Calculated properties

CaNi3In2 (space group P6/mmm) / PBEsol / C33 231.8 GPa / C44 57.61 GPa / Drude plasma energy ħω_p averaged over directions 4.503 eV / ħω_p,ab 2.711 eV / free-carrier plasma energy in the c direction 6.792 eV / ρ × λ (directional average) 15.41 10⁻¹⁶ Ω m²
WSnS2Se2 (space group P-3m1) / rVV10 / C33 42.87 GPa / C44 12.96 GPa / ν_VRH 0.263
AgGa3As2Te2 (space group P-4m2, no. 115) / r2SCAN / C33 88.17 GPa / C44 29.20 GPa / ν_VRH 0.300 / longitudinal sound speed in the polycrystalline material 4.063 km s⁻¹ / speed of sound (shear waves, polycrystal) 2.173 km s⁻¹ / elastic-constant Debye temperature TD 242.3 K
LaTi2Al4 (space group I4/mmm) / PBEsol / C33 103.6 GPa / C44 54.07 GPa / ν_VRH 0.268 / longitudinal sound speed in the polycrystalline material 5.915 km s⁻¹ / speed of sound (shear waves, polycrystal) 3.328 km s⁻¹ / elastic-constant Debye temperature TD 415.9 K
Zn2RuGa3 (space group R-3m, no. 166) / PBEsol / C33 248.9 GPa / C44 74.76 GPa / Drude plasma energy ħω_p averaged over directions 4.057 eV / ħω_p,ab 4.124 eV / free-carrier plasma energy in the c direction 3.920 eV / ρ × λ (directional average) 19.30 10⁻¹⁶ Ω m²
Ga3BP3Sb (space group P3m1, no. 156) / PBEsol / C33 198.1 GPa / C44 38.50 GPa / ν_VRH 0.319 / Vickers hardness predicted by an empirical model 4.962 GPa / longitudinal sound speed in the polycrystalline material 5.189 km s⁻¹ / speed of sound (shear waves, polycrystal) 2.674 km s⁻¹
LaSnSbO6 (space group P312, no. 149) / PBEsol / C33 155.8 GPa / C44 58.86 GPa / ν_VRH 0.322 / longitudinal sound speed in the polycrystalline material 5.826 km s⁻¹ / speed of sound (shear waves, polycrystal) 2.988 km s⁻¹ / elastic-constant Debye temperature TD 411.3 K
Ti2InSi (space group P4/mmm, no. 123) / PBEsol / C33 218.5 GPa / C44 78.24 GPa / Drude plasma energy ħω_p averaged over directions 3.729 eV / ħω_p,ab 4.052 eV / free-carrier plasma energy in the c direction 2.978 eV / ρ × λ (directional average) 15.40 10⁻¹⁶ Ω m²
Pb2CGe (space group P3m1, no. 156) / PBEsol / C33 93.08 GPa / C44 16.50 GPa / ν_VRH 0.349 / longitudinal sound speed in the polycrystalline material 3.098 km s⁻¹ / speed of sound (shear waves, polycrystal) 1.490 km s⁻¹ / elastic-constant Debye temperature TD 171.6 K
MgCd2WN4 (space group I-42m, no. 121) / PBEsol / C33 179.5 GPa / C44 52.90 GPa / ν_VRH 0.344 / longitudinal sound speed in the polycrystalline material 5.168 km s⁻¹ / speed of sound (shear waves, polycrystal) 2.522 km s⁻¹ / elastic-constant Debye temperature TD 347.0 K
ScZrSnN (space group P6_3mc, no. 186) / PBEsol / C33 234.3 GPa / C44 89.68 GPa / ν_VRH 0.246 / longitudinal sound speed in the polycrystalline material 6.019 km s⁻¹ / speed of sound (shear waves, polycrystal) 3.494 km s⁻¹ / elastic-constant Debye temperature TD 452.2 K
ScZrNi4Ga2 (space group P-6m2, no. 187) / PBEsol / C33 218.6 GPa / C44 52.54 GPa / ν_VRH 0.329 / longitudinal sound speed in the polycrystalline material 5.505 km s⁻¹ / speed of sound (shear waves, polycrystal) 2.778 km s⁻¹ / elastic-constant Debye temperature TD 384.0 K
otavite (CdCO3), 4.5 GPa / PBEsol / C33 115.3 GPa / C44 41.01 GPa / ν_VRH 0.363 / longitudinal sound speed in the polycrystalline material 5.785 km s⁻¹ / speed of sound (shear waves, polycrystal) 2.681 km s⁻¹ / elastic-constant Debye temperature TD 404.2 K
Ge4S7Te (space group R3m) / PBEsol / C33 102.0 GPa / C44 8.14 GPa / ν_VRH 0.370 / longitudinal sound speed in the polycrystalline material 3.919 km s⁻¹ / speed of sound (shear waves, polycrystal) 1.779 km s⁻¹ / elastic-constant Debye temperature TD 219.8 K
YSc2InN4 (space group P4/mmm, no. 123) / PBEsol / C33 348.2 GPa / C44 134.6 GPa / ν_VRH 0.220 / longitudinal sound speed in the polycrystalline material 7.861 km s⁻¹ / speed of sound (shear waves, polycrystal) 4.710 km s⁻¹ / elastic-constant Debye temperature TD 670.1 K
TaWMo2S8 (space group P3m1, no. 156) / rVV10 / C33 58.51 GPa / C44 11.65 GPa / ν_VRH 0.258
Lu2YAlO6 (space group R-3, no. 148) / PBEsol / C33 208.7 GPa / C44 51.48 GPa / ν_VRH 0.280 / longitudinal sound speed in the polycrystalline material 5.631 km s⁻¹ / speed of sound (shear waves, polycrystal) 3.115 km s⁻¹ / elastic-constant Debye temperature TD 448.9 K
BaPd5 (space group P6/mmm, no. 191) / PBEsol / C33 226.8 GPa / C44 59.48 GPa / ν_VRH 0.322 / longitudinal sound speed in the polycrystalline material 4.357 km s⁻¹ / speed of sound (shear waves, polycrystal) 2.231 km s⁻¹ / elastic-constant Debye temperature TD 280.4 K
CaPdGa2Ge (space group I4mm, no. 107) / PBEsol / C33 139.9 GPa / C44 30.07 GPa / Drude plasma energy ħω_p averaged over directions 5.358 eV / ħω_p,ab 5.579 eV / free-carrier plasma energy in the c direction 4.887 eV / ρ × λ (directional average) 13.67 10⁻¹⁶ Ω m²
AgTl2GaF6 (space group P-3m1, no. 164) / PBEsol / C33 64.35 GPa / C44 2.13 GPa / ν_VRH 0.296
VMo2S3Se3 (space group P3m1) / rVV10 / C33 49.41 GPa / C44 14.55 GPa / ν_VRH 0.239
Y3RuAu2 (space group P4/mmm, no. 123) / PBEsol / C33 156.9 GPa / C44 39.41 GPa / Drude plasma energy ħω_p averaged over directions 4.809 eV / ħω_p,ab 4.770 eV / free-carrier plasma energy in the c direction 4.885 eV / ρ × λ (directional average) 12.79 10⁻¹⁶ Ω m²
KBaSb (space group P6_3/mmc, no. 194) / PBEsol / C33 48.23 GPa / C44 16.38 GPa / ν_VRH 0.257 / longitudinal sound speed in the polycrystalline material 3.167 km s⁻¹ / speed of sound (shear waves, polycrystal) 1.810 km s⁻¹ / elastic-constant Debye temperature TD 179.1 K
VTa2N3 (space group R32) / PBEsol / C33 874.4 GPa / C44 251.9 GPa / ν_VRH 0.218 / longitudinal sound speed in the polycrystalline material 7.379 km s⁻¹ / speed of sound (shear waves, polycrystal) 4.433 km s⁻¹ / elastic-constant Debye temperature TD 678.8 K
BaMgCu2Al2 (space group P-3m1, no. 164) / PBEsol / C33 95.56 GPa / C44 22.24 GPa / ν_VRH 0.266 / longitudinal sound speed in the polycrystalline material 4.624 km s⁻¹ / speed of sound (shear waves, polycrystal) 2.610 km s⁻¹ / elastic-constant Debye temperature TD 313.1 K
Ta4Nb3 (space group R-3m, no. 166) / PBEsol / C33 262.2 GPa / C44 60.10 GPa / ν_VRH 0.370 / longitudinal sound speed in the polycrystalline material 4.481 km s⁻¹ / speed of sound (shear waves, polycrystal) 2.033 km s⁻¹ / elastic-constant Debye temperature TD 262.3 K
NbTi2InB (space group P4/mmm, no. 123) / HSE06 / C33 334.6 GPa / C44 66.20 GPa / ν_VRH 0.252 / longitudinal sound speed in the polycrystalline material 6.534 km s⁻¹ / speed of sound (shear waves, polycrystal) 3.763 km s⁻¹ / elastic-constant Debye temperature TD 491.7 K
HfV2C2 (space group R-3m) / PBEsol / C33 425.3 GPa / C44 83.38 GPa / ν_VRH 0.277 / longitudinal sound speed in the polycrystalline material 6.551 km s⁻¹ / speed of sound (shear waves, polycrystal) 3.638 km s⁻¹ / elastic-constant Debye temperature TD 536.6 K
ScCu3In2O6 (space group P-3m1) / PBEsol / C33 357.4 GPa / C44 18.55 GPa / ν_VRH 0.368 / longitudinal sound speed in the polycrystalline material 5.742 km s⁻¹ / speed of sound (shear waves, polycrystal) 2.621 km s⁻¹ / elastic-constant Debye temperature TD 371.6 K
Ta4Mo (space group R-3m, no. 166) / HSE06 / C33 354.4 GPa / C44 83.15 GPa / ν_VRH 0.339 / longitudinal sound speed in the polycrystalline material 4.536 km s⁻¹ / speed of sound (shear waves, polycrystal) 2.240 km s⁻¹ / elastic-constant Debye temperature TD 288.4 K
Mg2ScCu3 (space group P4/mmm, no. 123) / PBEsol / C33 101.1 GPa / C44 58.58 GPa / ν_VRH 0.305 / longitudinal sound speed in the polycrystalline material 5.040 km s⁻¹ / speed of sound (shear waves, polycrystal) 2.669 km s⁻¹ / elastic-constant Debye temperature TD 355.2 K
Sc3MoRu4 (space group P4/mmm, no. 123) / HSE06 / C33 317.1 GPa / C44 81.56 GPa / ν_VRH 0.283 / longitudinal sound speed in the polycrystalline material 5.944 km s⁻¹ / speed of sound (shear waves, polycrystal) 3.268 km s⁻¹ / elastic-constant Debye temperature TD 432.5 K